When Mg2AgSn (space group P4/mmm, tetragonal) is calculated with r²SCAN, the electron occupation of the 4d subshell per silver atom is 9.8, the centre of gravity of the occupied Ag 4d states with respect to the Fermi energy is -5.36 eV, the electron occupation of the 5s subshell per tin atom is 1.8, the centre of gravity of the occupied Sn 5s states with respect to the Fermi energy is -7.55 eV, the electron occupation of the 5p subshell per tin atom is 3.9 and the centre of gravity of the occupied Sn 5p states with respect to the Fermi energy is -2.91 eV.
When LaYTe2 (space group R-3m, rhombohedral) is calculated with r2SCAN+rVV10, the electron occupation of the 5d subshell per lanthanum atom is 2.3, the electron occupation of the 4f subshell per lanthanum atom is 0.2, the centre of gravity of the occupied La 4f states with respect to the Fermi energy is -1.87 eV, the electron occupation of the 4d subshell per yttrium atom is 2.2, the electron occupation of the 5s subshell per tellurium atom is 1.6 and the centre of gravity of the occupied Te 5s states with respect to the Fermi energy is -12.62 eV.
When RuB (space group P-6m2, hexagonal) is calculated with r²SCAN, the electron occupation of the 4d subshell per ruthenium atom is 7.1, the centre of gravity of the occupied Ru 4d states with respect to the Fermi energy is -3.64 eV, the electron occupation of the 2p subshell per boron atom is 2.2 and the centre of gravity of the occupied B 2p states with respect to the Fermi energy is -4.33 eV.
We ran r²SCAN on Y6C3SeS2 (space group C2/m, monoclinic) and found that its electron occupation of the 4d subshell per yttrium atom is 1.8, its electron occupation of the 2p subshell per carbon atom is 3.4, its occupied C 2p band center relative to the valence band maximum is -1.01 eV, its electron occupation of the 4p subshell per selenium atom is 4.7, its occupied Se 4p band center relative to the valence band maximum is -3.39 eV and its electron occupation of the 3p subshell per sulfur atom is 4.8.